Computed values

Q: What does PBEsol on r2SCAN+rVV10 geometries give for a freestanding anatase-phase (I41/amd) TiO₂ nanosheet with (101) faces and 6 cation layers (2×1 surface cell, unpassivated surfaces, 1 La_Ti and 1 F_O co-doping per 39 Å² supercell, dopants in the first (outermost) cation layer) (remark: not checked against measurements)?
A: The solution energy (taking up hexagonal La2O3 and HF and giving off rutile TiO2 and H2O) is -0.689 eV per La and the ΔE_vac(doped) − ΔE_vac(undoped) with ΔE_vac taken as dopant-side face minus far face is -1.93 eV.

Task: estimate the PBEsol on r2SCAN+rVV10 geometries result for a free-standing (111) slab of monoclinic (P21/c) ZrO₂ with 6 cation layers (bare, 1 La_Zr + 1 H_i per 49 Å² cell, dopants in the second cation layer) (remark: not checked against measurements).
Answer: dopant solution energy (H₂O and hexagonal La₂O₃ consumed, monoclinic ZrO₂ formed) -0.111 eV per La and ΔE_vac(doped) − ΔE_vac(undoped) with ΔE_vac taken as dopant-side face minus far face 0.02 eV